Calculated properties

* NiSrF$_{6}$ [R$\bar{3}$m, rhombohedral], -4.5% (11$\bar{2}$0) biaxial strain, out-of-plane dimension fixed: r2SCAN+rVV10 strain energy 33.24 meV/atom, average in-plane stress (tensile positive) -11.54 GPa
* AgBSe2 [Cc], at 4 GPa: DFT (PBEsol) frequency of the lowest Γ-point optical mode (negative values denote imaginary frequencies) 48.15 1/cm
* SnPtIrSc [I$\bar{4}$m2, tetragonal]: r2SCAN+rVV10 atomic volume 17 Å^3/atom
* ordered Sn$_{0.25}$Si$_{0.75}$ [R$\bar{3}$m, rhombohedral]: DFT (PBEsol) (remark: doubtful: the gap is so narrow that the bands may be crossed or inverted) theoretical E$_{g}$ 0.0 eV
* YCaAgF$_{6}$ [P3, trigonal]: DFT (PBEsol) enthalpy of formation -3.4 eV per atom
* Ba3NiO4 [R-3c], +2.4% uniaxial strain along [11-20]: rigid-ion Morse (force field) atomic volume 19 Å^3/atom
* GaNi$_{3}$ [I4/mmm, tetragonal]: BLYP theoretical E$_{g}$ 0.0 eV; vs observed: GaNi3 (Cu3Au type, Pm-3m): band gap = 0 eV (a metal, no gap)
* Sn$_{3}$Al$_{3}$Sr$_{2}$BaH$_{3}$ [R3, rhombohedral]: DFT (PBEsol) (remark: without LO-TO splitting) ω$_{max}$(Γ) 1264 1/cm
* SnIrMnTi [F$\bar{4}$3m, cubic]: DFT-LDA polycrystalline shear modulus in the Voigt-Reuss-Hill approximation 102.7 GPa, aggregate Young's modulus Y (VRH) 269.1 GPa, elastic tensor component C$_{11}$ 362.4 GPa, elastic tensor component C$_{12}$ 173.3 GPa, elastic tensor component C$_{44}$ 108.5 GPa, isotropic Poisson ratio (VRH) 0.310
* CuCo$_{3}$NbTa [R3m, rhombohedral]: DFT (PBEsol) atomic volume 12 Å^3/atom
* InGeGaTe$_{3}$ [Fmm2, orthorhombic]: BEEF-vdW DOS near E$_{F}$ (about ±0.4 eV) 0.391 states/eV per atom
* ordered Rb$_{0.5}$Na$_{0.5}$NbO$_{3}$ [Pm, monoclinic]: r2SCAN meta-GGA (remark: doubtful: the cell's symmetry or starting geometry may have kept it from a lower structure) cell length a 4.195 angstrom, unit-cell parameter b 3.954 angstrom, cell length c 7.898 angstrom, conventional-cell β 90.02 degrees
* ordered CaSi$_{1.5}$Ge$_{0.5}$O$_{5}$ [P$\bar{1}$, triclinic]: DFT (PBEsol) total (electronic + ionic) dielectric constant 11
* GaPtZr [P6$_{3}$/mmc, hexagonal], -0.75% strain applied along the [11$\bar{2}$0] axis: PET-MAD-S 1.6 (machine-learned potential) atomic volume 17 Å^3/atom
* MoNaLiSe$_{4}$ [I$\bar{4}$, tetragonal]: PBEsol0 theoretical lowest direct bandgap 2.676 eV
* AlNaCs$_{2}$Cl$_{6}$ [Fm$\bar{3}$m, cubic]: DFT (PBEsol) frequency of the lowest Γ-point optical mode (negative values denote imaginary frequencies) 51.61 1/cm, ε$_{∞}$ (isotropic average) 2.941, long-wavelength index of refraction (isotropic average) 1.715, optical anisotropy Δn (n$_{e}$ − n$_{o}$) 0.000
* Ti$_{2}$TaZr [Fm$\bar{3}$m, cubic]: DFT-LDA atomic volume 17 Å^3/atom
* O3-CoNaO$_{2}$ [R$\bar{3}$m, rhombohedral]: PBEsol+U m$_{h}$* (harmonic average over directions) 3.168 m_0
* GeF$_{4}$ [I$\bar{4}$3m, cubic], 2 GPa: PBEsol+D3(BJ) theoretical E$_{g}$ 4.6 eV
* TiZr$_{4}$HfN$_{6}$ [P4mm, tetragonal]: DFT (PBEsol) elastic tensor component C$_{33}$ 582.8 GPa, elastic tensor component C$_{44}$ 128.4 GPa, isotropic Poisson ratio (VRH) 0.245, longitudinal acoustic velocity (polycrystalline average) 7.760 km s⁻¹, speed of sound (shear waves, polycrystal) 4.508 km s⁻¹, Θ$_{D}$ (elastic) 662.1 K
* NiMnF$_{6}$ [R$\bar{3}$, rhombohedral]: r2SCAN meta-GGA (remark: without LO-TO splitting) ω$_{max}$(Γ) 601 1/cm
* Ge$_{2}$AlTaO$_{6}$ [Pmm2, orthorhombic]: DFT (PBEsol) enthalpy of formation -2.2 eV per atom
* Ge2Te3 [P-31m]: BEEF-vdW atomic volume 32 Å^3/atom
* Be2PdO4 [Cmmm]: r2SCAN meta-GGA enthalpy of formation -1.4 eV per atom